Simulation summary

| crystal | space group | case | method | remark | surface energy γ [J/m2] |
|---|---|---|---|---|---|
| CuIn | P6/mmm | (10-10) surface, 6.1 Å film | r2SCAN meta-GGA | - | 0.98 |
| Au3Ag2In2 | C2/m | (001) slab, t_film = 12.9 Å | MACE-MPA-0 (machine-learned potential) | - | 0.72 |
| CaAg2S2 | P-3m1 | (11-20) slab, t_film = 10.3 Å | DFT (PBEsol) | - | 0.68 |
| Rb3BAs2 | C2/c | (110) slab, t_film = 13.0 Å | r2SCAN meta-GGA | - | 0.23 |
| IrRh4In5 | P4/mmm | (101) slab, t_film = 12.2 Å | DFT (PBEsol) | - | 1.97 |
| Ti2GaC MAX phase | P63/mmc | (10-10) surface, 10.5 Å film | DFT-LDA | doubtful: it includes the strain energy of another functional's geometry | 2.98 |
| Nb2Ru3Al | P4/mmm | (110) surface, 8.7 Å film | r2SCAN+SOC | - | 2.16 |
| CsK2Sb | Fm-3m | (110) slab, t_film = 12.1 Å | DFT (PBEsol) | - | 0.27 |
| Ti2As | I4/mmm | (001) slab, t_film = 7.0 Å | DFT-LDA | doubtful: it includes the strain energy of another functional's geometry | 1.73 |
| ordered Sc0.6Ga0.4N | Immm | (010) slab, t_film = 6.7 Å | MACE-MPA-0 (machine-learned potential) | - | 1.04 |
| Hf3N | R-3c | (11-20) surface, 11.0 Å film | PET-OMAD-S (machine-learned potential) | - | 2.37 |
| Ti4FeRh | P4/mmm | (110) slab, t_film = 6.4 Å | DFT (PBEsol) | - | 2.27 |
| La3Ag4Sn2Ge2 | C2/m | (110) slab, t_film = 19.4 Å | r2SCAN meta-GGA | - | 1.05 |
| MgNi2In | P63/mmc | (10-10) surface, 3.7 Å film | PET-OMat-S (machine-learned potential) | - | 1.46 |
| Tl2HgSiSe4 | I-42m | (001) surface, 13.4 Å film | SG4 | - | 0.61 |
| Sc2VC2 | C2/c | (010) slab, t_film = 4.8 Å | r2SCAN meta-GGA | - | 2.15 |